First-principles data

r2SCAN predicts that the (010) surface of La5NiTe2 (space group Pbam) (12.5 Å film) has a density of states within about 0.2 eV of the Fermi level of 1.103 states/eV per atom. PBEsol predicts that Ce substituting for V in CaV2O5 (space group Pmmn) (1 in 8) has a lattice constant a of 3.617 Å, a lattice constant b of 11.31 Å, a lattice constant c of 4.873 Å, a mean distance from the doped site to its nearest neighbour of 2.009 Å and a change in volume per atom of 1.562 %. PBEsol gives a neutral O interstitial in KCrS2 (space group R3m) (28-atom cell, from the pure elements) a formation energy of -1.25 eV. LDA predicts that NaTaN2 (space group I-42d) has a mean electron effective mass of 0.71 m_e. r2SCAN+D3(BJ) gives a neutral Rb self-interstitial in Rb3PtO4 (space group I4/mmm) (calculated in a cell of 32 atoms) a density of states within about 0.4 eV of the Fermi level of 0.907 states/eV per atom. r2SCAN gives TaNbCoSi2 (space group Imm2) a bulk modulus of 231 GPa. mBEEF gives neutral Ta on the Sb site in Ti5TaSb2 (space group P-4m2) (calculated in a cell of 32 atoms) a density of states within about 0.4 eV of the Fermi level of 1.229 states/eV per atom. PBEsol gives Ag2Zn8Ga (space group C2/m) a lowest optical phonon at the zone centre (negative if imaginary) of 54.84 cm⁻¹. r2SCAN+D3(BJ)-ATM+SOC gives ScHf4N4 (space group I4/m) a density of states within about 0.2 eV of the Fermi level of 0.320 states/eV per atom. r2SCAN+rVV10 predicts that Au replacing Ge in GeI2 (space group P6_3mc) (1 in every 8 substituted) has a net spin moment of the cell of 1 μB and a largest spin moment on one atom of 0.282 μB. HSE06+D3 gives a sheet of SiTe (space group Cmc21) (3 layers) a calculated band gap of 1.10 eV. In the lab, bulk SiTe (amorphous) shows an optical gap of 1.24 eV (mobility edge to mobility edge transition, pump-probe reflectivity). r2SCAN gives Hg substituting for Ag (site 2 of 4) in AgVO3 (space group P1) (1 in 8) a net spin moment of the cell of 1 μB and a largest spin moment on one atom of 0.210 μB. PBEsol+DMFT predicts that Au replacing Ni in Co5NiS8 (space group F-43m) (1 in every 4 substituted) has a largest lasting moment of a d shell in the paramagnet of 0.555 μB and a largest instantaneous moment of a d shell of 1.589 μB. r2SCAN+D3(BJ)-ATM gives I replacing S (next to 1 Mo and 2 Nb) in NbMo2ReS8 (space group Pmm2) (1 in every 16 substituted) a density of states within about 0.4 eV of the Fermi level of 0.302 states/eV per atom. r2SCAN predicts that Ag5Sn (space group C2/m) has a mean distance from Ag to its 12 nearest neighbours of 2.956 Å. PBEsol predicts that neutral Ni on the P site in MnNi5P (space group P4/mmm) (28-atom supercell, elemental reference states) has a formation energy of 3.71 eV. r2SCAN gives ScMn2C2 (space group Fddd) a volume of 10.6 Å³/atom. r2SCAN gives the (100) facet of AgNiO2 (space group C2/m) (15.6 Å thick) a net magnetic moment of 0.25 μB/atom. PBEsol gives the (110) facet of YZn4Ga2 (space group Cmmm) (7.7 Å thick) a surface energy of 1.24 J/m2. HSE06 gives Al replacing Ge in orthorhombic Cu2GeSe3 (1 in every 5 substituted) a density of states within about 0.4 eV of the Fermi level of 0.157 states/eV per atom. LDA predicts that In4SiCS2 (space group I-42m) has a formation energy of -0.03 eV/atom. PBEsol predicts that Hg replacing Al (11-fold site) in δ-Al3Ni2 (1 in every 18 substituted) has a substitution energy of 1.40 eV. HISS predicts that AuCuSn2 (space group P1) has a density of states within about 0.4 eV of the Fermi level of 0.307 states/eV per atom. r2SCAN predicts that a neutral Zn monovacancy in Sc4AgCu2Zn (space group R-3m) (calculated in a cell of 32 atoms) has a density of states within about 0.4 eV of the Fermi level of 0.791 states/eV per atom. r2SCAN predicts that Hg replacing Li in LiAlPb2O6 (space group R3) (1 in every 4 substituted) has a calculated widest gap near the Fermi level of 0.624 eV and a calculated gap between filled and empty levels of 0.000 eV. PET-OMat-S (machine-learned potential) predicts that Cr5Mn (space group Cmmm) has a shear modulus (Hill average) of 113.3 GPa, a Young's modulus (Hill average) of 281.4 GPa, a Poisson's ratio (Hill average) of 0.241, a longitudinal speed of sound in a polycrystal of 6.618 km/s, a transverse speed of sound in a polycrystal of 3.864 km/s and an elastic Debye temperature of 565.5 K. PBEsol gives the (100) facet of Cs3PtO4 (space group I4/mmm) (6.7 Å thick) a surface energy of 0.35 J/m2. HSE06 gives the (100) surface of InAlSb2 (space group P-4m2) (6.7 Å film) a mean distance to the nearest neighbour of 2.733 Å, a distance between the film's outermost nuclei of 5.179 Å and a shortest distance between two atoms of 2.660 Å. HSE06 gives Hf substituting for La in BaLa2RuO6 (space group R-3) (1 in 8) (remark: doubtful: the run may have ended in a false, metastable or unconverged electronic or spin state) a calculated widest gap near the Fermi level of 1.484 eV, a calculated gap between filled and empty levels of 0.000 eV and a largest spin moment on one atom of 1.590 μB. r2SCAN predicts that LiGdO2 (space group Pnma) has a net magnetic moment of 1.75 μB/atom. r2SCAN predicts that W replacing Cr in MoCr2 (space group Fd-3m) (1 in every 16 substituted) has a density of states within about 0.4 eV of the Fermi level of 1.196 states/eV per atom. HSE06 predicts that Zr6IrSb2 (space group P31m) has a density of states within about 0.4 eV of the Fermi level of 0.555 states/eV per atom.